Computed values

Within GGA-PBE, CeZn$_{2}$ (Imma) is found to have an E$_{f}$ of -0.3 eV/atom.